DFT results

Task: estimate the LDA result for CoNiAs (space group F-43m).
Answer: density of states within about 0.2 eV of the Fermi level 0.795 states/eV per atom and mean Fermi velocity 3.118 10⁵ m/s